First-principles data

According to DFT-PBEsol, InAl<sub>2</sub>Fe<sub>3</sub>Co<sub>6</sub> (space group Immm) has a Poisson's ratio (Hill) of 0.297, a polycrystalline P-wave velocity of 6.327 km s⁻¹, an aggregate shear-wave velocity V<sub>S</sub> of 3.397 km s⁻¹ and a Debye temperature from elastic wave velocities of 497.8 K.